* transition state for Si(OCH<sub>3</sub>)<sub>3</sub>(CH<sub>2</sub>CH<sub>2</sub>CH<sub>3</sub>) + B(OH)(OSiH<sub>3</sub>)<sub>2</sub> → Si(OCH<sub>3</sub>)<sub>2</sub>(CH<sub>2</sub>CH<sub>2</sub>CH<sub>3</sub>)(OB(OSiH<sub>3</sub>)<sub>2</sub>) + CH<sub>3</sub>OH in the gas phase, singlet path; second reactant: a molecular model of boron's hydroxyl; surface modeled: silica: ωB97X-D3(BJ) distance between the Si and O atoms of the bond being broken 1.80 Å, Mayer bond order of the scissile silicon–oxygen bond 0.78, distance between the H and O atoms of the bond being broken 1.39 Å, Mayer bond order of the scissile hydrogen–oxygen bond 0.23, length of the forming Si–O bond 2.10 Å, Mayer bond order of the incipient Si···O bond 0.46
* amorphous mixed oxide of indium, gallium and zinc in the atomic proportions 3:1:2, O atom (bonded to 2 In, 1 Ga and 1 Zn; 2.27 Å from the defect) at interstitial H (charge +1; as a hydroxyl; nearest metals Zn at 2.5 Å, Ga at 2.5 Å, In at 2.6 Å, In at 2.8 Å and In at 2.9 Å): r2SCAN (remark: not checked against measurements; a learned potential made the glass; without the cell's charged background, about 0.2 eV higher per unit of positive charge; with the core hole its sign may differ) initial-state oxygen 1s core-electron binding energy minus its mean value in the film without defects 0.50 eV, ΔE<sub>B</sub>(O 1s, initial state) with respect to the same site in the defect-free cell 0.37 eV
* amorphous mixed oxide of indium, gallium and zinc in the atomic proportions 1:2:1, O atom (bonded to 2 In and 1 Ga; 2.40 Å from the defect) at an O vacancy (charge 0; the missing O was bonded to 1 In and 2 Ga; nearest metals In at 1.6 Å, Ga at 1.7 Å, Ga at 2.9 Å, In at 3.1 Å and Zn at 3.4 Å): r2SCAN (remark: not checked against measurements; a learned potential made the glass; includes a lasting rearrangement of the glass; with the core hole its sign may differ) initial-state oxygen 1s core-electron binding energy minus its mean value in the film without defects 0.51 eV, ΔE<sub>B</sub>(O 1s, initial state) with respect to the same site in the defect-free cell 0.04 eV
* Si–O hydrolysis of Si(OH)<sub>3</sub>-OPO(OH)<sub>2</sub> (PSG cluster model) in pure water, +3 explicit H2O, pure H2O, associative: ωB97M-V/SMD//B3LYP-D4 (remark: this method missed its lab check) G(reactant complex) − G(separated reactants) at 25 °C -18.6 kJ/mol, ΔG of the first intermediate (adduct) vs. separated reactants at 25 °C 16.5 kJ/mol, G(TS2) − G(separated reactants) for H transfer at 25 °C 28.2 kJ/mol, second-intermediate free energy referenced to the free reactants (adduct, 25 °C) 19.2 kJ/mol, relative Gibbs energy of TS3 (Si-O scission, 25 °C, separated reactants = 0) 19.3 kJ/mol, Gibbs free energy of the product complex relative to the separated reactants at 25 °C -16.4 kJ/mol
* a 5-atom Rh cluster on monolayer MoTe2, unreacted with the surface: r2SCAN+rVV10 (remark: this method missed its lab check; the flat form isn't level) energy of the heaped or upright form less the flat-lying form -0.66 eV
* the gas-phase insertion Pt(CH3)2(CO)2 + SiH2 → Pt(SiH2CH3)(CH3)(CO)2: collision theory for hard spheres 5 Å across (remark: not checked against measurements; no saddle was found, and the real rate may be far lower; may be far slower at low pressure) upper bound on log10(k<sub>∞</sub>/cm³ molecule⁻¹ s⁻¹) at 100 °C -9.4, upper bound on log10(k<sub>∞</sub>/cm³ molecule⁻¹ s⁻¹) at 200 °C -9.3, upper bound on log10(k<sub>∞</sub>/cm³ molecule⁻¹ s⁻¹) at 300 °C -9.3, upper bound on log10(k<sub>∞</sub>/cm³ molecule⁻¹ s⁻¹) at 400 °C -9.2
* amorphous mixed oxide of indium, gallium and zinc in the atomic proportions 2:1:1, O atom (bonded to 3 In and 1 Ga; 2.75 Å from the defect) at an O vacancy (charge 0; the missing O was bonded to 2 In, 1 Ga and 1 Zn; nearest metals Ga at 1.7 Å, In at 2.0 Å, In at 2.2 Å, Zn at 2.2 Å and Zn at 3.1 Å): r2SCAN (remark: such values missed their lab check; a learned potential made the glass; it may ionize in a larger cell) ¹⁷O quadrupole coupling C_Q (eQV_zz/h) -2.09 MHz, EFG asymmetry parameter η 0.47
* methylated amorphous SiO<sub>2</sub> as a model for SiOCH, with 2.8 Si–CH<sub>3</sub> nm⁻² and 1.4 OH nm⁻², N,N-dimethylaniline adsorbed, surface cell area 1.45 nm²: transition-state theory on rev-vdW-DF2//r2SCAN+rVV10 (remark: not checked against measurements; one patch of a glass that a learned potential made; the slab may have a lower form) k<sub>B</sub> T² d ln k<sub>des</sub>/dT for molecular desorption at 250 °C 0.73 eV, lg(k<sub>des</sub>/s⁻¹), molecular desorption, T = 150 °C 9.5, lg(k<sub>des</sub>/s⁻¹), molecular desorption, T = 250 °C 11.2, lg(k<sub>des</sub>/s⁻¹), molecular desorption, T = 350 °C 12.3, lg(k<sub>des</sub>/s⁻¹), molecular desorption, T = 450 °C 13.1
* monolayer penta-PdS<sub>2</sub> (free-standing) containing Pd_S: rev-vdW-DF2 (remark: such values missed their lab check) (0/−) charge transition level above the VBM 1.57 eV, (0/−) charge transition level below the CBM -0.27 eV, CTL (0/-1) w.r.t. vacuum -4.21 eV
* step in which adsorbed TiCl4 and adsorbed AlCl2 react to give adsorbed AlCl3 and adsorbed TiCl3 on Al-terminated Al3Ti(110): harmonic transition-state theory on RPBE//rev-vdW-DF2 log10 of the forward rate coefficient in s⁻¹ per surface site at 200 °C, for unit coverages of the reactants 7.8, log10 of the forward rate coefficient in s⁻¹ per surface site at 300 °C, for unit coverages of the reactants 8.6, log10 of the forward rate coefficient in s⁻¹ per surface site at 400 °C, for unit coverages of the reactants 9.2, log10 of the reverse rate coefficient in s⁻¹ per surface site at 300 °C, for unit coverages of the reacting species 9.1
* free-standing (111) slab of polar orthorhombic (Pca21) Hf<sub>0.5</sub>Zr<sub>0.5</sub>O<sub>2</sub> with 3 cation layers, c-axis polarization, alternating hafnium and zirconium planes, H<sub>2</sub>O uptake of 4 per 45 Å² per side: one-shot HSE06 on r2SCAN+rVV10 orbitals and geometries (remark: not checked against measurements; includes the effect of the field from its faces' net charge) surface excess energy per unit area relative to the parent crystal and gaseous H<sub>2</sub>O at 0 K, averaged over both sides -0.153 J/m², ΔE vs. bulk m-phase (P21/c) and free H<sub>2</sub>O at 0 K -6.0 meV per cation
* gaseous FeO2, name: iron dioxide: B2GP-PLYP-D3(BJ)//ωB97X-D3(BJ) (remark: the triplet is spin-contaminated, so the true gap may differ much; a ground state's spin is unsure) E<sub>el</sub>(S = 1) − E<sub>el</sub>(S = 2) 1.38 eV